At the PBE level, a nanosheet of SnPt3S2Se6 (-1.6% uniaxial strain along the shortest lattice vector) shows a lateral strain ε_lat (in-plane) of 0.383 %. According to PBEsol, a nanosheet of VWS2Se2 (uniaxially strained in-plane by +4%, normal to a shortest lattice vector) has a lateral strain ε_lat (in-plane) of -0.810 %. According to PBE, a nanosheet of WSeTe (+6% uniaxial strain along the shortest lattice vector) has a lateral strain ε_lat (in-plane) of -1.668 %. At the PBE level, a sheet of SnGeSe2 (+2% uniaxial strain along a shortest lattice vector) shows a lateral strain ε_lat (in-plane) of -1.741 %. According to PBE, a sheet of Y2C2IBr (+1.5% uniaxial strain in its plane, at right angles to a shortest lattice vector) has a lateral strain ε_lat (in-plane) of -0.121 %. At the PBEsol level, a sheet of BiSbTe3 (-1.5% uniaxial strain in its plane, at right angles to a shortest lattice vector) shows a lateral strain ε_lat (in-plane) of 0.411 %. At the PBEsol level, a nanosheet of YCI (+0.75% uniaxial strain along the shortest lattice vector) shows a lateral strain ε_lat (in-plane) of -0.113 %. According to PBEsol, a nanosheet of MoReS2Te2 (-2.4% uniaxial strain along the shortest lattice vector) has a lateral strain ε_lat (in-plane) of 0.605 %. At the PBEsol level, a nanosheet of antimony(III) sulfide (Sb2S3) (uniaxially strained in-plane by -2%, normal to a shortest lattice vector) shows a lateral strain ε_lat (in-plane) of 0.255 %. At the PBEsol level, a nanosheet of ordered Hf0.5Zr0.5SnSe4 (uniaxially strained in-plane by -1.2%, normal to a shortest lattice vector) shows a lateral strain ε_lat (in-plane) of 0.250 %. According to LDA, a nanosheet of ordered TiS0.5Se1.5 (uniaxially strained in-plane by -0.75%, normal to a shortest lattice vector) has a lateral strain ε_lat (in-plane) of 0.138 %. At the PBE level, a nanosheet of Pb3GeSSe2Te (+1.5% uniaxial strain along the shortest lattice vector) shows a lateral strain ε_lat (in-plane) of -0.953 %. At the PBEsol level, a nanosheet of ordered Mg0.5Cd0.5Cl2 (uniaxially strained in-plane by +4%, normal to a shortest lattice vector) shows a lateral strain ε_lat (in-plane) of -1.055 %. According to LDA, a nanosheet of ordered TiS1.5Se0.5 (+2% uniaxial strain along the shortest lattice vector) has a lateral strain ε_lat (in-plane) of -0.684 %. According to PBE, a nanosheet of VReSe2S2 (uniaxially strained in-plane by +0.5%, normal to a shortest lattice vector) has a lateral strain ε_lat (in-plane) of -0.114 %. According to PBE, a nanosheet of Hf2PtS5Se (uniaxially strained in-plane by -1%, normal to a shortest lattice vector) has a lateral strain ε_lat (in-plane) of 0.145 %. At the PBE level, a nanosheet of NbMoS3Se (+0.75% uniaxial strain along the shortest lattice vector) shows a lateral strain ε_lat (in-plane) of -0.198 %. According to PBE, a nanosheet of ZrSnSe4 (uniaxially strained in-plane by +1.2%, normal to a shortest lattice vector) has a lateral strain ε_lat (in-plane) of -0.446 %. According to PBEsol, a nanosheet of W2MoS3Se3 (uniaxially strained in-plane by +1.2%, normal to a shortest lattice vector) has a lateral strain ε_lat (in-plane) of -0.217 %. According to LDA, a nanosheet of antimony tritelluride (Sb2Te3) (uniaxially strained in-plane by +1%, normal to a shortest lattice vector) has a lateral strain ε_lat (in-plane) of -0.150 %. According to PBEsol, a sheet of MoVS4 (-0.8% uniaxial strain in its plane, at right angles to a shortest lattice vector) has a lateral strain ε_lat (in-plane) of 0.203 %. According to PBEsol, a nanosheet of ordered MoSe0.5S1.5 (-1.2% uniaxial strain along the shortest lattice vector) has a lateral strain ε_lat (in-plane) of 0.265 %. According to PBE, a nanosheet of ordered PbS0.5Se0.5 (uniaxially strained in-plane by +2%, normal to a shortest lattice vector) has a lateral strain ε_lat (in-plane) of -0.821 %. At the PBE level, a nanosheet of ordered GeTe0.5Se0.5 (+2% uniaxial strain along the shortest lattice vector) shows a lateral strain ε_lat (in-plane) of -1.348 %.